Calculated properties

transition-state theory on optB88-vdW//r²SCAN+rVV10 (no better than guessing on published processes) gives the initial uptake of HfCl4 after the inhibitor 3-hexyne (100 Pa; a full layer wherever it stays) on pair of bare Cu(111) and, as its reference, amorphous SiO2 with 4.1 OH/nm² (under 10 Pa of precursor) (remark: r2SCAN+rVV10 missed its lab check on sticking probabilities; first steps on ideal surfaces, not a film's selectivity; one patch of a glass that a learned potential made; the limits are for a further step that takes 1 s or no time; the slab has a lower form; this approach missed its lab check on selectivity; uptake on Cu(111) is rough) a lower limit of the common logarithm of the Cu(111)-to-SiO2 uptake-rate ratio at 150 °C of -8.1, a lower limit of the common logarithm of the Cu(111)-to-SiO2 uptake-rate ratio at 250 °C of -9.6, a lower limit of the common logarithm of the Cu(111)-to-SiO2 uptake-rate ratio at 350 °C of -10.5, a log10(uptake rate on Cu(111) / uptake rate on SiO2) at 150 °C, upper limit of 0.0, a log10(uptake rate on Cu(111) / uptake rate on SiO2) at 250 °C, upper limit of 0.0 and a log10(uptake rate on Cu(111) / uptake rate on SiO2) at 350 °C, upper limit of 0.0.